O vacancy with added NH near the interface of amorphous HfO2 on amorphous In2O3, d_int = 1.3 Å (in a-In2O3, from interface #1)
functional: HISS
remark: one site in one model; a nearby site is lower; a lower state of another sort isn't counted; a lower structure may be missing; the passivant doesn't stay bonded at the defect; includes a wider rearrangement of the stack; not checked against measurements
E_pass (N2 and H2 molecular references, < 0 if exothermic) at EF = E_midgap of amorphous In2O3: -0.09 eV
passivation reaction energy (negative if exothermic) from NH3, releasing H2, Fermi level at mid-gap of amorphous In2O3: 1.13 eV